Compound	System	Theory	Remark	²H quadrupolar coupling constant (C_Q) [MHz]	η (EFG)
low-density amorphous InGaZnO₄ (5.24 g/cm³)	H atom (of a hydroxyl; nearest O at 0.997 and 1.67 Å; its O has In at 2.27 Å (which has 5 O), In at 2.31 Å (6 O), In at 2.31 Å (5 O)) at interstitial H (charge -1; as a hydroxyl; nearest metals In at 2.6 Å, In at 2.6 Å, Ga at 2.7 Å, Ga at 2.8 Å and In at 2.8 Å)	LAK on r²SCAN geometries	such values missed their lab check, which had only other elements; a learned potential made the glass; metals trap two of the electrons, and in HSE06 such forms are almost never as stable as charge +1	0.198	0.03